transition-state theory on HSE06-D3(BJ)//r2SCAN+rVV10 predicts that the etch step (*Si)2SiF2 + H2O(g) → (*Si)SiF2(OH) + *SiH (H2O breaking the Si-Si back bond; once the site has reacted with 1 HF) on silicon (100)-(2×1) with a single hydrogen on each dimer atom (simulation cell with a 1.18 nm² cross-section parallel to the surface) (remark: r2SCAN+rVV10 missed its lab check on barriers) has a base-10 logarithm of the forward rate per unoccupied site in s⁻¹, from the gas at 1 Torr, 25 °C of -15.4, a base-10 logarithm of the forward rate per unoccupied site in s⁻¹, from the gas at 1 Torr, 250 °C of -8.0, a base-10 logarithm of the forward rate per unoccupied site in s⁻¹, from the gas at 1 Torr, 600 °C of -4.0, a log10 of the unimolecular rate constant in s⁻¹ at 25 °C, adsorbed state to transition state of -8.7 and a log10 of the unimolecular rate constant in s⁻¹ at 250 °C, adsorbed state to transition state of -0.3.
transition-state theory on HSE06-D3(BJ)//r2SCAN+rVV10 with a CCSD(T) cluster correction predicts that the etch step (*O)2Si(OH)2 + HF(g) → (*O)SiF(OH)2 + *OH (HF breaking the Si-O back bond; once the site has reacted with 1 H2O) on SiO2(101) surface in the α-cristobalite phase with a silanol number of 4.9 OH/nm² (single silanols) (computational cell spanning 1.63 nm² in the surface plane) (remark: r2SCAN+rVV10 missed its lab check on barriers) has a log10 of the forward rate per vacant site (s⁻¹) from the gas at a reactant partial pressure of 1 Torr and 25 °C of -14.4, a log10 of the forward rate per vacant site (s⁻¹) from the gas at a reactant partial pressure of 1 Torr and 250 °C of -7.6, a log10 of the forward rate per vacant site (s⁻¹) from the gas at a reactant partial pressure of 1 Torr and 600 °C of -3.9, a common logarithm of the rate coefficient in s⁻¹ for crossing the barrier from the adsorbed state at 25 °C of -13.1, a common logarithm of the rate coefficient in s⁻¹ for crossing the barrier from the adsorbed state at 250 °C of -2.5 and a common logarithm of the rate coefficient in s⁻¹ for crossing the barrier from the adsorbed state at 600 °C of 3.1.